When the initial uptake of bis(cyclopentadienyl)nickel with no inhibitor on bare TiN(100) versus amorphous SiO2 with 4.1 OH per nm² (p_precursor = 10 Pa) is calculated with transition-state theory on optB88-vdW//r2SCAN+rVV10 (no better than guessing on published processes) (remark: r2SCAN+rVV10 missed its lab check on sticking probabilities; first steps on ideal surfaces, not a film's selectivity; one patch of a glass that a learned potential made; the slab has a lower form; this approach missed its lab check on selectivity; uptake on TiN(100) may be too high), the orders of magnitude in uptake-rate ratio, TiN(100) over SiO2, at 150 °C is 3.7, the orders of magnitude in uptake-rate ratio, TiN(100) over SiO2, at 250 °C is 3.7 and the orders of magnitude in uptake-rate ratio, TiN(100) over SiO2, at 350 °C is 3.7.